First-principles data

crystal & space group & system & theory & remark & result \\
\hline
YAl2 & Fd-3m, No. 227 & v_{Y} defect & RPBE & the same calculation in r2SCAN missed its lab check on diffusion in compounds & migration barrier 0.58 eV; Q (formation plus migration), stoichiometric crystal at 300 °C 2.17 eV \\
niobium & - & Nb vacancy diffusion, path: a nearest-neighbour hop & r2SCAN & an unconfirmed saddle & migration barrier 0.38 eV \\